DFT results

Compound & Case & Functional & Remark & Result \\
\hline
O vacancy adjacent to the Si(001)/SiO2 interface in model 2 & 1.4 Å into the Si from interface 1, total charge 0, reaction: Si-Si + NH3 → Si-NH2 + H-Si & RPBE + transition-state theory with a kT/h prefactor & one path at one site in one model; the bonds that change differ from those named; may include a change elsewhere in the stack; not checked against measurements & log10 of the ZPE-corrected forward rate constant in s⁻¹ at 125 °C 1.1; log10 of the ZPE-corrected forward rate constant in s⁻¹ at 400 °C 6.1; log10(k_reverse [s⁻¹]) at 125 °C, incl. ZPE 4.2; log10(k_reverse [s⁻¹]) at 400 °C, incl. ZPE 8.0 \\
Si dangling bond with two C back-bonds and one N back-bond near the nitridated SiO2/4H-SiC(11-20) interface & 0.6 Å into the 4H-SiC from interface 2, total charge 0, reaction: Si• + H2O → Si-OH + H & LC-ωPBE + transition-state theory with a kT/h prefactor & one path at one site in one model; the bonds that change differ from those named; an end point may not be fully relaxed; the path dips below its start; the reactants have a lower arrangement; not checked against measurements & log10 of the ZPE-corrected forward rate constant in s⁻¹ at 125 °C 2.6; log10 of the ZPE-corrected forward rate constant in s⁻¹ at 400 °C 7.0 \\